Simulation summary

(001)-oriented NaBiSe2 surface (Fd-3m, cubic), 6.0 Å thick film by DFT (PBE) => nearest-neighbor distance averaged over all atoms 2.811 Å, geometric slab thickness excluding atomic radii 3.296 Å, closest atom–atom distance 2.713 Å
(11-20)-oriented GeSi4C surface (P3m1, trigonal), 5.4 Å thick film by DFT (PBEsol) => specific surface energy 0.82 J m-2
Ca3SnH2 (Cmcm) by r2SCAN meta-GGA => computed minimum direct energy gap 0.400 eV
HfZr2CN2 (P-3m1) by DFT (PBE) (remark: doubtful: it includes the strain energy of another functional's geometry) => ΔEf -1.55 eV per atom
(11-20)-oriented Pb3CdTe4 surface (R-3m, rhombohedral), 4.5 Å thick film by MACE-MPA-0 (machine-learned potential) => specific surface energy 0.10 J m-2
InGaBAs3 (P3m1) by r2SCAN meta-GGA => DOS within ~0.2 eV of EF 0.036 states/eV per atom
CoNiSi2 (Pmn21, orthorhombic) by PET-OMat-S (machine-learned potential) => V/N 11.9 Å³ per atom
CdHgSSe (P3m1, trigonal), point defect Sb_Se, 1 out of 9 by DFT (PBEsol) (remark: doubtful) => total spin magnetic moment of the cell 0.498 μB, largest local magnetic moment (spin contribution) 0.067 μB
germanium dioxide, (001)-cut slab, roughly 9 angstroms thick by optB88-vdW => computed minimum direct energy gap 0.512 eV
(010)-oriented InGaPAs surface (Cm, monoclinic), 4.1 Å thick film by r2SCAN meta-GGA => ionization energy 5.75 eV
(110)-oriented 3C-silicon carbide surface, film thickness: 15.4 Å, termination: H by HSE06@PBE => electron affinity χ 3.04 eV
3R-MoSe2 (R3m), sheet, 3 layers by DFT-LDA => computed minimum direct energy gap 1.409 eV [observed: bulk MoSe2 (P63/mmc): smallest direct gap = 1.57 eV (300 K, A exciton transition energy, exciton binding not added)]
InGa5P3As3 (P31m) by GLLB-SC => computed minimum direct energy gap 0.929 eV
KI, (001) film, about 11 Å thick, with Na for the outermost K by DFT (PBE) => nearest-neighbor distance averaged over all atoms 3.328 Å, z_max − z_min of the atomic positions 6.936 Å, first-neighbor distance from a substitutional site to the film's host atoms 3.188 Å
(11-20)-oriented Mn2SbBi surface (P-6m2, hexagonal), 8.4 Å thick film by DFT (PBE) => specific surface energy 0.79 J m-2
Ta3CN2 (P-6m2, hexagonal), point defect Va_C⁰, supercell size: 24 atoms, reference: pure elements by revPBE (remark: doubtful: it includes the strain energy of another functional's geometry) => defect formation energy 2.12 eV
Ga2AlSb3 (C2221, orthorhombic) by r²SCAN+D3(BJ)-ATM => computed energy gap 0.94 eV
ordered Sn0.5Si0.5C (P-4m2, tetragonal) by DFT (PBE) => V/N 13.2 Å³ per atom
Ga2Al3As5 (Cm), Si substituting for Ga (site 2 of 2), 1 in 6 by rVV10 => computed max. energy gap near EF 0.503 eV, computed gap between the highest occupied and lowest unoccupied levels 0.000 eV
Sc2Ge2S5 (P-3m1, trigonal), freestanding sheet, 1 layer thick by DFT-LDA (remark: doubtful: it includes the strain energy of another functional's geometry) => ΔEf -1.24 eV per atom
cadmium sulfide (R3m, rhombohedral), point defect Va_S⁰, -0.75% biaxial strain in the (111) plane, 32-atom supercell by PBE0@PBE => computed max. energy gap near EF 3.525 eV, computed gap between the highest occupied and lowest unoccupied levels 3.525 eV [observed: undoped CdS (wurtzite, P63mc): band gap = 2.45 eV]
Ge2Sb2Te5 (Cm), (010) surface, 12.2 Å film by WC => electron affinity χ 3.98 eV
(100)-oriented t-hafnium oxide surface, 7.1 Å thick film by HSE06@PBE => ionization energy 6.98 eV
NbW3S8 (Cm, monoclinic) by PBE+D3(BJ) (remark: doubtful) => DOS within ~0.4 eV of EF 0.236 states/eV per atom
BaCaF2Cl2 (Imma, orthorhombic) by PET-MAD-S 1.6 (machine-learned potential) => V/N 20.9 Å³ per atom
(110)-oriented tetragonal tungsten disilicide surface (I4/mmm, tetragonal), 11.3 Å thick film by DFT (PBEsol) => E_vac − EF 4.39 eV [observed: WSi2 (I4/mmm): work function = 4.62 eV]
cubic CoZrF6 (Fm-3m), Ta substituting for Zr, 1 in 4 by r2SCAN meta-GGA => degree of spin polarisation around EF -91.08 %, total spin magnetic moment of the cell 11 μB, largest local magnetic moment (spin contribution) 2.453 μB
(110)-oriented LaSO surface (Cmce, orthorhombic), 10.9 Å thick film by DFT (PBE) => electron affinity χ 1.90 eV
zinc-blende CuCl (F-43m), S substituting for Cl, 1 in 16 by DFT (PBE) => unit-cell parameter a 5.425 Å, average of the 4 shortest interatomic distances from the doping site 2.171 Å, ΔV_atom/V_atom -0.005 %
Ni2AuAg (C2/m, monoclinic) by DFT (PBE) => lowest optical phonon frequency at Γ (imaginary shown as negative) 103.3 1/cm
berndtite (tin disulfide) (P-3m1, trigonal), freestanding sheet, 2L by LDA+SOC => computed energy gap 1.38 eV [observed: SnS2 (P-3m1): band gap = 2.27 eV (monolayer)]
ordered Hf0.5Zr0.5O2 (I-4m2, tetragonal) by DFT (PBE) => computed minimum direct energy gap 4.358 eV